DFT results

Q: What does WC give for SrCaTi2O6 (I-42m, tetragonal) (remark: doubtful: it includes the strain energy of another functional's geometry)?
A: The energy of mixing from SrTiO3 and CaTiO3 in the I4/mcm structure is 5.992 meV/atom.